{"formula": "Ba₂SiN₂Cl₂", "sg": "C2/m, no. 12", "case": "at 2 GPa", "xc": "PET-OMat-S (machine-learned potential)", "volume [Å^3/atom]": 25.6}
{"formula": "Hf₃ZrN₄", "sg": "Cmmm, no. 65", "xc": "PET-OMat-S (machine-learned potential)", "volume [Å^3/atom]": 11.8}